PBEsol at r2SCAN's lattice run on zinc-blende gallium(III) antimonide (F-43m), V_{Sb}–Be_{Ga} pair, q = +2, C3v finished: average Be–Sb bond length (3 bonds of the defect Be, 64-site supercell, single k-point) = 2.411 angstrom